At the r2SCAN level, Zr2SnSb2 (P4/mbm) shows a ratio of absorption cross-section to particle volume for a small sphere suspended in water at wavelengths of 400 to 700 nm of 11 μm²/μm³ and a ratio of absorption cross-section to particle volume for a small sphere suspended in water at wavelengths of 700 to 1350 nm of 4.9 μm²/μm³. At the r2SCAN level, La2Zn4GaSi3 (P-4m2, No. 115) shows a ratio of absorption cross-section to particle volume for a small sphere suspended in water at wavelengths of 400 to 700 nm of 12 μm²/μm³ and a ratio of absorption cross-section to particle volume for a small sphere suspended in water at wavelengths of 700 to 1350 nm of 4.4 μm²/μm³. According to r2SCAN, Mg2Pd5SnSi2 (P4/mbm, No. 127) has a ratio of absorption cross-section to particle volume for a small sphere suspended in water at wavelengths of 400 to 700 nm of 23 μm²/μm³ and a ratio of absorption cross-section to particle volume for a small sphere suspended in water at wavelengths of 700 to 1350 nm of 4.8 μm²/μm³. At the r2SCAN level, ZrTiCu (P4/mmm, No. 123) shows a ratio of absorption cross-section to particle volume for a small sphere suspended in water at wavelengths of 400 to 700 nm of 15 μm²/μm³ and a ratio of absorption cross-section to particle volume for a small sphere suspended in water at wavelengths of 700 to 1350 nm of 3.8 μm²/μm³.